First-principles data

At the DFT (PBEsol) level, substitutional cobalt on the palladium site (next to 8 Pd and 4 Ti) in ScTiPd<sub>6</sub> in P4/mmm, #123 (1 of 24 replaced) (remark: doubtful) shows a substitutional energy of 0.89 eV.
At the AM05 level, Si substituting for As in CaPd2PAs in I4mm (1 in 9) (remark: doubtful: it includes the strain energy of another functional's geometry) shows a substitutional energy of -0.47 eV.
According to r2SCAN meta-GGA, substitutional tin on the indium site (site 1 of 2) in InAlP<sub>2</sub> in Aem2, #39 (1 of 8 replaced) (remark: doubtful) has a substitutional energy of 1.47 eV.
According to r2SCAN meta-GGA, substitutional germanium on the gallium site in gallium vanadate in Cmcm, #63 (1 of 6 replaced) has a substitutional energy of 2.16 eV.
At the DFT-LDA level, substitutional arsenic on the silicon site in La<sub>2</sub>Ni<sub>2</sub>GeSi in P4mm, #99 (1 of 4 replaced) (remark: doubtful: it includes the strain energy of another functional's geometry) shows a substitutional energy of -0.60 eV.
According to PET-MAD-S 1.6 (machine-learned potential), substitutional palladium on the silver site in La<sub>2</sub>AgCu<sub>3</sub> in Fmmm, #69 (1 of 6 replaced) has a substitutional energy of -1.20 eV.
According to r²SCAN+SOC, substitutional lead on the antimony site in Y<sub>5</sub>Sb<sub>3</sub> in P6<sub>3</sub>/mcm, #193 (1 of 12 replaced) (remark: doubtful: it includes the strain energy of another functional's geometry) has a substitutional energy of 0.93 eV.
At the HSE06 hybrid DFT level, Ca substituting for Ti in ZrTiTe4 in P2/m (1 in 4) (remark: doubtful: it includes the strain energy of another functional's geometry) shows a substitutional energy of 0.02 eV.